First-principles data

Ge$_2$BiSbSe$_5$ [Cm] | HSEsol | calculated band-gap energy: 0.60 eV
W$_2$NbReS$_8$, free-standing 2D crystal | HSEsol | calculated band-gap energy: 2.34 eV
Sc$_2$TiSiO$_7$ [Cm], (010) face, 8.8 Å slab | RPBE | calculated band-gap energy: 3.79 eV
C (carbon) [R$\bar{3}$m], free-standing 2D crystal, 5-layer stack | rVV10 | calculated band-gap energy: 0.00 eV; vs experiment: C (graphene, P6/mmm): band gap 0.26 eV (monolayer, film, epitaxial graphene on SiC, substrate-induced gap)